First-principles data

* ScNi<sub>5</sub>Al<sub>4</sub> [P4/mmm], (110) surface plane, 8.2 Å film: HSE06 electron work function 4.35 eV
* HfZr<sub>2</sub> [P6/mmm], (10-10) surface plane, 17.1 Å film: HISS electron work function 3.17 eV
* Ta4Rh [I4/m], (110) surface, 5.0 Å film: HSE06 electron work function 4.04 eV
* NaCl-type ruthenium monohydride, (001) surface plane, 11.9 Å film: vdW-DF3-opt2 electron work function 5.38 eV
* CuP<sub>4</sub> [P2<sub>1</sub>/c], (010) surface plane, 4.8 Å film: v2-sregTM electron work function 4.98 eV
* Ag<sub>5</sub>Sn [Cmmm], (100) surface plane, 4.2 Å film: r2SCAN electron work function 4.12 eV
* V2WCr3 [Cmmm], (100) surface, 8.3 Å film: r2SCAN electron work function 4.83 eV
* ZrAg<sub>5</sub> [P4/mmm], (110) surface plane, 4.1 Å film: PBEsol electron work function 4.15 eV
* Mo2CoB2, (100) film, about 11 Å thick, with Rh for the outermost Co: LDA electron work function 4.82 eV
* La5CS4, (110) film, about 13 Å thick ({210} on the underlying cubic axes): HSE06 electron work function 2.16 eV
* Ir<sub>3</sub>Rh [I4/mmm], (100) surface plane, 7.6 Å film: BEEF-vdW electron work function 5.66 eV
* NbTe<sub>3</sub> [Cmcm], free-standing 2D crystal, 2 layers: HSE06+D3(BJ) (remark: doubtful) electron work function 5.03 eV
* hexagonal close-packed nickel, (10-11) surface plane, 3.7 Å film: PBEsol electron work function 5.08 eV [measured: Ni (Fm-3m): work function 5.01 eV (outgassed surface, photoelectric threshold)]
* Ti<sub>5</sub>GeSb<sub>2</sub> [I4/mcm], (101) surface plane, 9.2 Å film: r2SCAN electron work function 3.89 eV
* CrFeSi [F-43m], (110) surface plane, 13.1 Å film: HSE06 (remark: doubtful) electron work function 4.43 eV
* V<sub>2</sub>Pt [Fmmm], (001) surface plane, 17.6 Å film: PBEsol electron work function 4.94 eV